formula  space group  case  functional  result  measured
Hf4S5Se3  Pm  -  HSE06  calculated direct band gap 1.535 eV  -
rhombohedral PbSi6C7  R3m  -  HSE06  calculated direct band gap 1.759 eV  -
Ag2SiS3  Cc  -  HSE06  calculated direct band gap 2.471 eV  -
Mg4Cd2TeSe5  P1  -1% uniaxial strain along [001]  r2SCAN  calculated direct band gap 2.254 eV  -
montroydite (mercury(II) oxide)  -  (001) plane strained biaxially by -1%  evGW0@r2SCAN  calculated direct band gap 3.244 eV  -
wurtzite BeO  P63mc  +0.75% biaxial strain in the (11-20) plane  HSE06  calculated direct band gap 9.391 eV  unstrained BeO (P63mc): band gap 10.6 eV
cubic CsRbNaAlH6  F-43m  (001) plane strained biaxially by -1%  PBEsol  calculated direct band gap 2.598 eV  -
tetragonal K2NbO3F  I4mm  -  HSE06  calculated direct band gap 4.002 eV  -
KIF2  P63/mmc  -3% biaxial strain in the (10-10) plane  HSEsol  calculated direct band gap 2.882 eV; E(ε) − E(0) 4.715 meV per atom; average of the two in-plane principal stresses (tension taken as positive) -1.015 GPa  -
rhombohedral AlGaN2  R3m  (0001) plane strained biaxially by -1.6%  M06-HF  calculated direct band gap 10.67 eV  -
orthorhombic HgZnS2  Pmc2_1  -  SCAN0  calculated direct band gap 2.435 eV  -
ScInS2  P63/mmc  -  MS2  calculated direct band gap 1.774 eV  -